Simulation summary

Crystal & Symmetry & System & Method & Result \\
\hline
ordered Ga$_{0.6}$Al$_{0.4}$Sb & R3m, no. 160 & -1.5% uniaxial strain parallel to [1$\bar{1}$00] & DFT-PBEsol & lattice constant a 4.296 Å; lattice constant c 53.24 Å; density 5.053 g/cm³; mean distance to the nearest neighbour 2.641 Å; shortest distance from Sb to its first shell of neighbours 2.636 Å; longest distance from Sb to its first shell of neighbours 2.671 Å \\
PtCoFe$_6$ & P4/mmm, no. 123 & biaxially strained by +2% in the (001) plane & DFT-PBEsol & lattice constant a 4.126 Å; lattice constant c 5.610 Å; density 10.24 g/cm³; mean distance to the nearest neighbour 2.475 Å; shortest distance from Fe to its first shell of neighbours 2.455 Å; longest distance from Fe to its first shell of neighbours 2.947 Å \\
InBNAs & P3m1, no. 156 & - & rev-vdW-DF2 & lattice constant a 2.973 Å; lattice constant c 15.58 Å; density 5.977 g/cm³; mean distance to the nearest neighbour 2.114 Å; shortest distance from As to its first shell of neighbours 1.991 Å; longest distance from As to its first shell of neighbours 2.077 Å \\
ordered Mg$_{0.5}$Zn$_{0.5}$O & P3m1, no. 156 & biaxially strained by -1% in the (0001) plane & DFT-PBE & lattice constant a 3.267 Å; lattice constant c 5.260 Å; density 4.156 g/cm³; mean distance to the nearest neighbour 1.988 Å; shortest distance from Mg to its first shell of neighbours 1.975 Å; longest distance from Mg to its first shell of neighbours 1.998 Å \\